First-principles data

Compound & Space group & System & Theory & Remark & Surface energy [J/m²] & measured \\
\hline
(100)-oriented Cu₈Sb surface & I4/mmm, #139 & 7.8 Å slab & r2SCAN+SOC & - & 1.4 & - \\
(110)-oriented In₂SbTe surface & P4/mmm, #123 & 12.2 Å slab & r²SCAN & - & 0.3 & - \\
Sr2Cu2ZnO2S2 & I4/mmm & (100) surface, 6.0 Å film & SevenNet-0 (machine-learned potential) & - & 0.6 & - \\
(001)-oriented LaZr₈ surface & I4/mmm, #139 & 6.8 Å slab & GGA-PBEsol & - & 1.4 & - \\
(010)-oriented Ba₂CN₂I₂ surface & C2/m, #12 & 11.9 Å slab & r2SCAN+SOC & doubtful: it includes the strain energy of another functional's geometry & 0.3 & - \\
(101)-oriented RhPt₄Al₅ surface & P4/m, #83 & 11.3 Å slab & r²SCAN & - & 1.6 & - \\
(101)-oriented YPdAs₂ surface & P4/nmm, #129 & 11.1 Å slab & GGA-PBEsol & doubtful: the cells may differ in a second way, such as a distortion that only some of them made, so their differences needn't come from the stated change & 1.0 & - \\
(110)-oriented TaCu₂Al surface & P4/mmm, #123 & 8.1 Å slab & PET-OMat-S (machine-learned potential) & - & 1.8 & - \\
NiB4 & R-3m & (11-20) surface, 8.7 Å film & r²SCAN & - & 2.4 & - \\
(010)-oriented Pb₃S₂Te surface & C2/c, #15 & 13.0 Å slab & LAK & doubtful: it includes the strain energy of another functional's geometry & 0.2 & - \\
Ta & Im-3m & (311) surface, 5.4 Å film & LDA & doubtful: it includes the strain energy of another functional's geometry & 3.1 & Ta (Im-3m): mean surface energy = 2.5 J/m² (solid-vapor, at the melting point) \\
(110)-oriented MnP-type PtGe surface & - & 9.4 Å slab & WC & doubtful: it includes the strain energy of another functional's geometry & 1.6 & - \\
(0001)-oriented Ca₂RuZn₆ surface & P-3m1, #164 & 17.4 Å slab & r²SCAN & - & 0.9 & - \\
YIr3 & C2/m & (100) surface, 4.3 Å film & vdW-DF-cx & doubtful: it includes the strain energy of another functional's geometry & 2.7 & - \\
(010)-oriented YHf₅N₆ surface & C2/m, #12 & 9.6 Å slab & vdW-DF-cx & doubtful: it includes the strain energy of another functional's geometry & 3.5 & - \\
(010)-oriented Sc₆NiGa₅ surface & Cmmm, #65 & 20.8 Å slab & LDA & doubtful: it includes the strain energy of another functional's geometry & 1.4 & - \\
(100)-oriented Pb₄AsI₅ surface & C2/m, #12 & 9.6 Å slab & GGA-PBEsol & - & 0.1 & - \\
ScMo5 & Cmmm & (100) surface, 11.1 Å film & optPBE-vdW & doubtful: it includes the strain energy of another functional's geometry & 2.4 & - \\
(100)-oriented Ca₂Pd₃ surface & P4/mbm, #127 & 10.5 Å slab & r²SCAN & - & 1.0 & - \\
(010)-oriented Hf₂Ti₃Ge₄ surface & P2₁/c, #14 & 10.3 Å slab & r2SCAN+SOC & doubtful: it includes the strain energy of another functional's geometry & 2.2 & - \\
(100)-oriented SrHfIr₂Al surface & I-4m2, #119 & 8.5 Å slab & r²SCAN & - & 1.4 & - \\
(10-11)-oriented MgZr₂ surface & C2/m, #12 & 5.5 Å slab & LDA & doubtful: it includes the strain energy of another functional's geometry & 1.4 & - \\
La4PdAg3 & P4/mmm & (110) surface, 5.3 Å film & HSE & doubtful: it includes the strain energy of another functional's geometry & 0.8 & - \\
(11-20)-oriented CaPtGa surface & P-6m2, #187 & 8.6 Å slab & PET-MAD-S 1.6 (machine-learned potential) & - & 1.1 & - \\